- zinc-blende silicon carbide, carbon vacancy, 3C polytype, charge +1, spin 1/2, about Cs symmetry, nucleus: Si with 3 C at 1.86 to 1.90 Å, with the most spin: DD-PBE0 on HSE06 geometries (remark: the isotropic part lacks core polarization) ²⁹Si Fermi contact term -125 MHz, anisotropic HF interaction constant b for ²⁹Si (defined by A∥ = a + 2b) -17.9 MHz
- c-silicon, interstitial yttrium atom, charge +2, spin 1/2, about C3v symmetry, nucleus: Si with 4 Si at 2.33 to 2.54 Å and 1 Y at 2.87 Å, 2.87 Å from the atom with the most spin, mean of 3 alike: r2SCAN on HSE06 geometries (remark: the isotropic part lacks core polarization) ²⁹Si Fermi contact term -10.6 MHz, anisotropic HF interaction constant b for ²⁹Si (defined by A∥ = a + 2b) -8.87 MHz
- beta-silicon nitride (No. 176), manganese substitutional on silicon, charge +1, spin 1, about Cs symmetry, nucleus: Si with 4 N at 1.72 to 1.75 Å, 2.95 Å from the atom with the most spin, mean of 2 alike: hybrid DFT (HSE06) (remark: the isotropic part lacks core polarization) ²⁹Si Fermi contact term -7.65 MHz, anisotropic HF interaction constant b for ²⁹Si (defined by A∥ = a + 2b) -1.07 MHz
- quartz (silica) (No. 154), complex of a boron substitutional on silicon and a magnesium substitutional on silicon, charge -2, spin 1/2, about C1 symmetry, nucleus: Si with 4 O at 1.59 to 1.62 Å, 3.48 Å from the atom with the most spin: hybrid DFT (HSE06) (remark: the isotropic part lacks core polarization) ²⁹Si Fermi contact term 1.59 MHz, anisotropic HF interaction constant b for ²⁹Si (defined by A∥ = a + 2b) -0.45 MHz